Computed values

formula	space group	functional	remark	excess enthalpy over a mechanical mixture of P4/mmm Cs2SnGeBr6 and P4/mmm Cs2SnGeCl6 [meV atom⁻¹]
Cs2SnGeBr3Cl3	Pmmm, orthorhombic	PET-OMat-S (machine-learned potential)	doubtful: the cell and its end members may not have kept one structure	-1.208